DFT results

At the HSE06+D3 level, Zr3Te2S4 in P3m1, No. 156 shows a volume of 23.5 Å³ per atom.

At the r²SCANh level, PbMg26Se27 in Fm-3m shows a calculated band gap with spin-orbit coupling of 2.95 eV, a density of 4.40 g/cm³ and an energy above competing phases of 24 meV/atom.

According to r²SCAN, Ag8Hg3FeGe4O16 in Imm2, No. 44 has a formation energy of -0.86 eV per atom.

According to r²SCAN+rVV10, zincblende cadmium telluride in F-43m, No. 216 (NSP calculation) has a formation energy of -0.52 eV per atom. When CdTe (F-43m) is measured, the formation enthalpy is -92.5 kJ/mol (single crystal, 298 K).

According to band alignment in G0W0 (on r²SCAN's bands), the (110) face of YMoN3 (yttrium molybdenum nitride) in C2/c, No. 15 (remark: about 0.5 eV more on a face of like energy) has an ionisation energy by G0W0 at the most stable face of 6.51 eV and an electron affinity by G0W0 at the most stable face of 3.39 eV.

According to r²SCAN, the (01-18) face of Ti3NbC4 (titanium niobium carbide) in R-3m, No. 166 has a work function of 4.07 eV.

At the RPA, on RPBE's structures level, the (111) surface of NiIrSi in F-43m shows an adsorption energy of CO in the RPA of -1.45 eV.

At the HSE level, GaAlTe2Se in Cc, No. 9 shows a calculated least direct gap of 1.91 eV and a density of 4.81 g/cm³.